Calculated properties

At the r²SCAN level, Pd7Te3 in #12 shows a free-carrier plasma frequency of 3.82 eV, an rms Fermi velocity ⟨v_F²⟩^(1/2) of 4.16 ×10⁵ m/s, a ρλ of 14.7 ×10⁻¹⁶ Ω m², a lowest free-carrier plasma energy of 3.05 eV, a maximum Drude plasma frequency of 4.35 eV and a ρ × λ (best axis) of 11.7 ×10⁻¹⁶ Ω m².

According to r²SCAN, SnZrCaBaO6 in #216 has a density of 5.75 g/cc.